Calculated properties

At the DFT-r2SCAN level, MnRhIr2 (I-4m2) shows a formation energy of -0.2 eV/atom.

According to DFT-r2SCAN, intermetallic Ca$_{3}$Pt$_{2}$Ag (P4/mmm, #123) has a formation energy of -0.7 eV/atom.

According to r2SCAN+rVV10, Sc3Bi2 (P4/m) has a formation energy of -0.7 eV/atom.

According to r2SCAN+rVV10, Ca4Al2(CO3)(OH)12·5H2O (P1) has a formation energy of -1.8 eV/atom. Measurements on it find a formation enthalpy of -8250 kJ/mol for Ca4Al2(CO3)(OH)12(H2O)5, or -1.745 eV/atom (298 K).

According to DFT-r2SCAN, Ca5Ga2Ge (I4/mcm) has a formation energy of -0.5 eV/atom.

At the r2SCAN+rVV10 level, the lithium praseodymium erbium telluride Li$_{4}$PrEr$_{3}$Te$_{8}$ (R$\bar{3}$m, #166) shows a formation energy of -1.5 eV/atom.

According to DFT-r2SCAN, intermetallic MgHf$_{2}$Ti (P4/mmm, #123) has a formation energy of 0.1 eV/atom.

According to DFT-r2SCAN, intermetallic NbZnGa$_{2}$ (I$\bar{4}$m2, #119) has a formation energy of -0.3 eV/atom.

According to DFT-r2SCAN, Ti2MnSi3 (P63/mmc) has a formation energy of -0.6 eV/atom.

According to r2SCAN+rVV10, the potassium strontium copper chloride K$_{2}$SrCuCl$_{5}$ (Cmc2$_{1}$, #36) has a formation energy of -2.1 eV/atom.

According to DFT-r2SCAN, Co2PdSi2 (P4/mbm) has a formation energy of -0.4 eV/atom.

According to DFT-r2SCAN, the rubidium europium fluoride Rb$_{3}$EuF$_{7}$ (Cm, #8) has a formation energy of -3.1 eV/atom.